HgGeSe (space group P21/m), (100) surface, 3.9 Å film by GGA-PBEsol → surface energy per unit area 0.24 J/m2
Ni2Pt3Co (space group Cmmm), (010) slab, thickness t = 17.0 Å by EAM (force field) → surface energy per unit area 2.51 J/m2
MoHfSi (space group P-62m), (10-10) slab, thickness t = 6.1 Å by HSEsol (remark: doubtful: it includes the strain energy of another functional's geometry) → surface energy per unit area 2.74 J/m2
YbH2O2Cl (space group P21/m), (010) slab, thickness t = 3.5 Å by SOGGA (remark: doubtful: it includes the strain energy of another functional's geometry) → surface energy per unit area 0.39 J/m2
MnGaGe (space group I4/mmm), (001) surface, 11.5 Å film by HSE12s (remark: doubtful: it includes the strain energy of another functional's geometry) → surface energy per unit area 0.65 J/m2
LaSbP2 (space group Cm), (010) surface, 4.0 Å film by GGA-PBEsol (remark: doubtful: the cells may differ in a second way, such as a distortion that only some of them made, so their differences needn't come from the stated change) → surface energy per unit area 0.68 J/m2
CuPt2Mo (space group P4/mmm), (110) slab, thickness t = 5.8 Å by r2SCAN+SOC (remark: doubtful: it includes the strain energy of another functional's geometry) → surface energy per unit area 2.48 J/m2
Pd8Rh (space group I4/mmm), (110) slab, thickness t = 11.6 Å by HSE06 (remark: doubtful: it includes the strain energy of another functional's geometry) → surface energy per unit area 1.44 J/m2
RhLaGe2 (space group Cmcm), (001) slab, thickness t = 4.3 Å by vdW-DF2 (remark: doubtful: it includes the strain energy of another functional's geometry) → surface energy per unit area 0.75 J/m2
Mo2Nb2Zr (space group Cmcm), (001) slab, thickness t = 7.0 Å by BEEF-vdW (remark: doubtful: it includes the strain energy of another functional's geometry) → surface energy per unit area 2.31 J/m2
ZnMoO4 (space group P2/c), (001) surface, 9.7 Å film by LDA (remark: doubtful: it includes the strain energy of another functional's geometry) → surface energy per unit area 1.34 J/m2
Hg4CdTe5 (space group Imm2), (010) slab, thickness t = 11.5 Å by r²SCAN → surface energy per unit area 0.16 J/m2
Hf2GaN (space group P63/mmc), (10-10) surface, 8.3 Å film by HSE06 (remark: doubtful: it includes the strain energy of another functional's geometry) → surface energy per unit area 2.41 J/m2
Zn2MgS2Se (space group Imm2), (100) slab, thickness t = 3.9 Å by BEEF-vdW (remark: doubtful: it includes the strain energy of another functional's geometry) → surface energy per unit area 0.38 J/m2
YLaMg (space group I4mm), (100) slab, thickness t = 9.4 Å by HSEsol (remark: doubtful: it includes the strain energy of another functional's geometry) → surface energy per unit area 0.91 J/m2
Cs2FeF6 (space group P-3m1), (11-20) surface, 12.2 Å film by PET-OMat-S (machine-learned potential) → surface energy per unit area 0.23 J/m2